DFT results

r²SCAN run on asymmetric 43.2° grain boundary (5 -8 4)/(-10 -2 1) (Σ35) in fcc Al (remark: not checked against measurements; a lower structure may exist; sensitive to the k-points) finished: grain boundary energy (γgb) = 0.76 J/m2